{"formula": "Mg4ZrSnO8", "sg": "P2/m", "xc": "r²SCAN", "static permittivity": 13}